DFT results

formula & symmetry & method & mean free path of conduction electrons at 300 K with the r2SCAN meta-GGA [nm] \\
\hline
cubic Ir₂ZrMg & Fm3̄m & phonons alone in r2SCAN, at 300 K & 117.5 \\
delta-YH2 & Fm-3m & phonons alone in r2SCAN, at 300 K & 9.5 \\
Ti2CuAl5 & P4/mmm & phonons alone in r2SCAN, at 300 K & 19.8 \\
tetragonal Sn₄InMgLi₄ & P4/mmm & phonons alone in r2SCAN, at 300 K & 10.1 \\
tetragonal In₂Cu & P4/mmm & phonons alone in r2SCAN, at 300 K & 10.3 \\
rhombohedral Th₂GeAs & R3̄m & phonons alone in r2SCAN, at 300 K & 9.6 \\
cubic Au₅La & F4̄3m & phonons alone in r2SCAN, at 300 K & 2.9 \\
rhombohedral PtTe & R3̄m & phonons alone in r2SCAN, at 300 K & 9.7 \\
trigonal SnZnK₇Rb & P3m1 & phonons alone in r2SCAN, at 300 K & 47.0 \\
MgAu3 & P63/mmc & phonons alone in r2SCAN, at 300 K & 16.2 \\
orthorhombic Al₂Ba₃Si₂ & Immm & phonons alone in r2SCAN, at 300 K & 5.2 \\
tetragonal Ag₂Sc & I4/mmm & phonons alone in r2SCAN, at 300 K & 19.0 \\
orthorhombic HgPd₂ & Immm & phonons alone in r2SCAN, at 300 K & 37.1 \\
Pt2Si & I4/mmm & phonons alone in r2SCAN, at 300 K & 36.0 \\
trigonal CuNiSb₂ & P3̄m1 & phonons alone in r2SCAN, at 300 K & 13.4 \\
cubic BiAuMg & F4̄3m & phonons alone in r2SCAN, at 300 K & 17.1 \\
Cu3Au-type Zn₃Ti & - & phonons alone in r2SCAN, at 300 K & 5.2 \\
B2 MgAg & Pm-3m & phonons alone in r2SCAN, at 300 K & 26.0 \\
hexagonal AlTi₂B₂ & P6₃/mmc & phonons alone in r2SCAN, at 300 K & 12.0 \\
orthorhombic Al₄Ru₃Li & Pmmm & phonons alone in r2SCAN, at 300 K & 11.7 \\
cubic IrTcZr₂ & Fm3̄m & phonons alone in r2SCAN, at 300 K & 36.1 \\
cubic Au₂K & Fd3̄m & phonons alone in r2SCAN, at 300 K & 8.0 \\
tetragonal CuPd₂LiH & P4/mmm & phonons alone in r2SCAN, at 300 K & 18.7 \\
tetragonal In₂CdY & P4/mmm & phonons alone in r2SCAN, at 300 K & 15.6 \\